Simulation summary

When the (001) surface of rock-salt YAs [Fm-3m] (5.7 Å film) is calculated with r2SCAN, the ionization potential (IP) is 4.0 eV.